Calculated properties

ordered AlP0.4As0.6 in Imm2 by GFN1-xTB (tight binding) (remark: without LO-TO splitting) => highest phonon wavenumber at q = 0 (without LO–TO splitting) 421 cm^-1
ordered GaTe0.25Se0.75 in P3m1 by r2SCAN+rVV10 => calculated band-gap energy 1.04 eV
Zn3In2O6 in P3m1 by PBEsol+D4 => ΔHf -1.51 eV/atom
ordered Mg0.4Cd0.2Hg0.4Te in I-4m2, (110) in-plane biaxial strain of -1.5% by PET-MAD-S 1.6 (machine-learned potential) => strain energy Es 1.429 meV/atom, direction-averaged in-plane stress σip (positive for tension) -0.491 GPa
GaNbC2 in P6_3mc by PET-OMat-S+D3(BJ) (machine-learned potential) => cell volume per atom 13.5 Å³/atom
CuSnO2 in P4mm, (001) in-plane biaxial strain of -3.6% by PBE+D3(BJ) (remark: doubtful) => strain energy Es 28.23 meV/atom, direction-averaged in-plane stress σip (positive for tension) -8.576 GPa
ZnRuP2 in R3m by GGA-PBEsol => average DOS within approximately ±0.2 eV of the Fermi level 0.702 states/eV per atom, mean Fermi speed 3.868 10⁵ m/s
cubic lanthanum aluminum oxide, -1% axial strain in the [110] direction by HSE06@PBE => calculated band-gap energy 5.02 eV; vs measured: unstrained LaAlO3 (perovskite, R-3c): band gap 5.6 eV
PbPtS4 in P-3m1 by r2SCAN+rVV10 (remark: doubtful: it relaxed to a cell whose proportions differ from the given one's by over 8%) => calculated min. direct gap 1.157 eV
Ba2RuSnO6 in P4/mmm by MACE-MPA-0 (machine-learned potential) => bulk modulus K 142 GPa
CrF3 (chromic fluoride) in R-3c, (0001) in-plane biaxial strain of +2.4% by GGA-PBEsol => strain along the (0001) plane normal -1.525 %
Ti2ZrS3Se3 in P3m1, +1.5% axial strain in the [1-100] direction by rev-vdW-DF2 => cell volume per atom 21.3 Å³/atom